- hexagonal GaN, (Fe_{Ga}–As_{N}) defect complex, charge -1, spin 2, about C1 symmetry, nucleus: Ga with 4 N at 1.90 to 1.96 Å, 3.26 Å from the atom with the most spin: PBEsol on HSE06 geometries C_Q(⁶⁹Ga) -13.2 MHz, Voronoi atomic spin population ρ 0.009 electrons
- β-Ga2O3 [No. 12], (Li_{Ga}–Be_{Ga}) defect complex, charge 0, spin 1/2, on the Ga site with 4 O at a mean 1.84 Å and the Ga site with 4 O at a mean 1.84 Å, about C1 symmetry, nucleus: Ga with 6 O at 1.94 to 2.09 Å, 3.23 Å from the atom with the most spin: PBEsol on HSE06 geometries C_Q(⁶⁹Ga) -19.2 MHz, Voronoi atomic spin population ρ -0.002 electrons